Within PBEsol, cubic BaAs2O6 (P4132, cubic) is found to have an enthalpy of formation of -1.8 eV/atom.

Within r²SCAN, rhombohedral Al6C3N2 (R-3m, rhombohedral) is found to have an enthalpy of formation of -0.7 eV/atom.